amorphous Ge30As28Si12Se30; r2SCAN meta-GGA (remark: a learned potential made the glass); static dielectric constant 15.9
amorphous Ga–Si–Te–O (5.5 at.% Ga, 5.5 at.% Si, 23.3 at.% Te and 65.8 at.% O); r2SCAN meta-GGA (remark: a learned potential made the glass); static dielectric constant 15.9
amorphous Zr–Y–O–N (26.1 at.% Zr, 14.7 at.% Y, 29.6 at.% O and 29.6 at.% N); r2SCAN meta-GGA (remark: a learned potential made the glass); static dielectric constant 25.4
amorphous AsSbTeSe (atomic ratio As:Sb:Te:Se = 24:24:29:23); r2SCAN meta-GGA (remark: a learned potential made the glass); static dielectric constant 26.6